Calculated properties

With r²SCAN+rVV10 on rev-vdW-DF2 geometries, we obtain for an ordered monolayer of the thiol C6H6S (R-SH → RS* + H*, R = phenyl, H* on a surface anion) on bare anatase TiO2(101) (5.17 molecules per nm², 2 per cell) (remark: this kind of calculation missed its lab check; such changes were mostly too negative) a change in work function on coating (the step in the vacuum level, with no band bending) of -0.85 eV.
With B2GP-PLYP-D3(BJ)//ωB97X-D3(BJ), we obtain for dissociative ionization of gaseous SbCl<sub>3</sub>(PH<sub>3</sub>) by electron impact to give SbCl<sub>3</sub> + PH<sub>3</sub>⁺ + 2 e⁻ (remark: not checked against measurements) a thermochemical threshold energy at 0 K of 9.88 eV.
Calculations on Ce-substituted Pca2₁ Hf<sub>0.5</sub>Zr<sub>0.5</sub>O<sub>2</sub>, 6.25% of cation sites ((111) film, 0% biaxial strain, Hf<sub>15</sub>Zr<sub>15</sub>Ce<sub>2</sub>O<sub>64</sub> SQS cell, single domain, axis 1 = long axis, axis 3 ∥ P (fluorite reference)) with r2SCAN meta-GGA (remark: not checked against measurements) yield an elastic constant C44 of 88 GPa, an elastic constant C55 of 82 GPa and an elastic constant C66 of 121 GPa.
With ωB97X-D3(BJ), we obtain for gaseous IrH2Cl⁻ (doublet, anion of: chlorodihydridoiridium) a Hirshfeld charge on the Ir atom of -0.30 e, a Hirshfeld charge on each H atom of -0.11 e, a Hirshfeld charge on the Cl atom of -0.48 e, a Hirshfeld spin population on the Ir atom of 1.00, a Hirshfeld spin population on each H atom of 0.00 and a Hirshfeld spin population on the Cl atom of 0.01.
Calculations on an inhibitor layer of aniline (bound by aniline → C6H6N* + ½ H2) on pristine W(110) (supercell area 1.48 nm², surface density 0.7 molecules per nm²) with r²SCAN+rVV10 yield a fraction of the surface covered by the molecules' van der Waals spheres of 0.26, a diameter of the widest opening of 7.7 Å and a mean height of the molecules' top atoms above the surface of 2.9 Å.
With r²SCAN+rVV10+SOC, we obtain for P_Se point defect in unsupported puckered 2D SnSe (remark: depends on the cell's size; such values missed their lab check) a transition level above valence band (+1/0) of -0.14 eV, a transition level below conduction band (+1/0) of 1.44 eV and a transition level relative to the vacuum level (+1/0) of -4.79 eV.
With HSE06 + Boltzmann transport with a constant mean free path, we obtain for Sc3RuC4 in C2/m (r2SCAN structure, axes b < c < a) (remark: not checked against measurements) a transverse orbital magnetoresistance Δρ/ρ (averaged over three axes, with field times mean free path at 100 T nm) of 2.3 %, a transverse orbital magnetoresistance Δρ/ρ (averaged over three axes, with field times mean free path at 1000 T nm) of 61 %, a longitudinal orbital magnetoresistance Δρ/ρ (averaged over three axes, with field times mean free path at 100 T nm) of 1.0 % and a longitudinal orbital magnetoresistance Δρ/ρ (averaged over three axes, with field times mean free path at 1000 T nm) of 17 %.
With r2SCAN meta-GGA, we obtain for an O atom (bonded to 1 In and 3 Zn; 2.90 Å from the defect) at interstitial H (charge -1; as H on metal; nearest metals In at 1.8 Å, Ga at 2.2 Å, Zn at 2.3 Å, In at 3.1 Å and In at 3.3 Å) in amorphous phase of In-Ga-Zn-O with 3:1:2 cation stoichiometry (remark: such values missed their lab check; a learned potential made the glass; usually not the lowest form at this charge) a quadrupole coupling C_Q of ¹⁷O of -2.68 MHz and a field-gradient asymmetry η of 0.41.
With r2SCAN meta-GGA, we obtain for Cl on P's site in zinc-blende BP in F-43m a Bader charge of the Cl atom (defect charge +2) of -0.54 e, a Bader charge of the Cl atom (defect charge +1) of -0.56 e and a Bader charge of the Cl atom (defect charge 0) of -0.56 e.
With r2SCAN meta-GGA, we obtain for ZnO (P63mc) with Ga on 6.25% of the Zn sites (2.6×10²¹ cm⁻³) (periodic array of neutral dopants, at the undoped r2SCAN lattice, site symmetry 3m) (remark: not checked against measurements) a mean nearest-neighbor distance of Ga of 1.885 Å, a shortest nearest-neighbor distance of Ga of 1.880 Å, a longest nearest-neighbor distance of Ga of 1.887 Å, a displacement of Ga from the lattice site of 0.01 Å and a mean nearest-neighbor distance of the replaced atom in the undoped host of 1.973 Å.
Calculations on an H atom (neighbours Ga at 1.62 Å (which has 3 O), Zn at 1.72 Å (3 O); nearest O at 2.67 and 2.68 Å) at an O vacancy holding one H (charge -1; as H on metal; the missing O was bonded to 1 In, 1 Ga and 2 Zn; nearest metals Ga at 1.9 Å, Zn at 2.0 Å, In at 2.2 Å, Zn at 2.7 Å and Ga at 3.5 Å) in low-density amorphous InGaZnO<sub>4</sub> (5.53 g/cm³) with LAK on r²SCAN geometries (remark: such values missed their lab check, which had only other elements; a learned potential made the glass; it may ionize in a larger cell; metals trap two of the electrons, and in HSE06 such forms are almost never as stable as charge +1) yield a quadrupole coupling C_Q of ²H of 0.087 MHz and a field-gradient asymmetry η of 0.21.
With HSE06 hybrid DFT, we obtain for the Vac<sub>O</sub> defect in HfZrO<sub>4</sub> (HZO) in Pc (ordered alloy, ground-state structure in each charge state) (remark: not checked against measurements) a lowest principal value of the elastic dipole (positive if it expands the crystal) (charge 0) of -4.5 eV, a middle principal value of the elastic dipole (positive if it expands the crystal) (charge 0) of -2.7 eV and a highest principal value of the elastic dipole (positive if it expands the crystal) (charge 0) of -0.7 eV.
Calculations on an ordered monolayer of the phosphonic acid C12H11O3P (R-PO(OH)2 → RPO3H* + ½ H2, R = biphenyl-4-yl) on bare Cu(111) with optB88-vdW on rev-vdW-DF2 geometries (remark: not checked against measurements; a small difference, which magnifies errors) yield a reaction energy per added molecule (on going from 3.64 to 4.55 per nm², negative if favourable) of -2.0 eV and a reaction energy per added molecule (on going from 4.55 to 5.21 per nm², negative if favourable) of 2.7 eV.
Calculations on a surface Ta atom (bonded to 5 N, and to S of the adsorbate; 0.6 Å below the adsorbate-free surface's top heavy atom) beside intact adsorbed EtSH on clean cubic TaN(100) in a distorted geometry (adsorbed at an areal density of 0.65/nm²) with r²SCAN ΔSCF on r²SCAN+rVV10 geometries (remark: its lab check passed, but had no case like this; the thin slab distorts; the surface is metastable, as it has a lower form; the slab is probably too thin, so it may be 0.4 eV off) yield a core-level Ta 4f7/2 binding-energy shift (relative to the substrate's own line) of -0.13 eV, an initial-state part of the Ta 4f7/2 shift (relative to the substrate's own line) of -0.23 eV and a final-state (screening) part of the Ta 4f7/2 shift (relative to the substrate's own line) of 0.10 eV.
Calculations on the C<sub>O</sub>-C<sub>Si</sub> complex in α-quartz silica in P3<sub>2</sub>21 (charge -1, spin 1/2, about C1 symmetry, nucleus: O with 2 Si at 1.60 to 1.63 Å, 2.84 Å from the atom with the most spin) with r²SCAN on HSE06 geometries (remark: this charge is never the stable one; in a test radical the isotropic part was over 25% off the all-electron value) yield an isotropic ¹⁷O hyperfine coupling a of -15.9 MHz and an axial ¹⁷O hyperfine coupling b (A∥ = a + 2b) of -4.11 MHz.
Calculations on wurtzite Al0.75Sc0.25N with B on 2.08% of the cation sites (stress-free, one quasi-random Al35Sc12BN48 cell, uniform polarization reversal through the layered hexagonal structure) with r2SCAN meta-GGA yield a spontaneous polarization (half the charge switched along c) of 117.0 μC/cm².